DFT results

| Compound | Method | Remark | Distance to the nearest Rh atom (at its lowest site) [Å] | Height above the clean surface's outermost atom (at its lowest site) [Å] | Bader charge (at its lowest site) [e] | Magnitude of its Hirshfeld spin moment (at its lowest site) [μB] |
|---|---|---|---|---|---|---|
| isolated Cl adatom on Rh(100) | r2SCAN+rVV10 | the program warned about an electronic state | 2.51 | 1.61 | -0.44 | 0.00 |